Computed values

| Formula | Space group | Case | Theory | Remark | Result |
|---|---|---|---|---|---|
| CsAlO4Te (001) surface | Pnma, #62 | - | r²SCAN | - | E_vac − E_VBM 4.63 eV |
| KPa2ScP4 | R-3m | (0001) surface | r²SCAN | - | surface energy per unit area 0.58 J m-2 |
| Nd2As3Se | P2_1/m, #11 | - | r2SCAN+rVV10 | 4f moments left out | magnetic moment 0.00 μ_B/atom |
| Ni16Zr6Ge7 | Fm-3m, #225 | - | r²SCAN | - | E_f -0.60 eV per atom |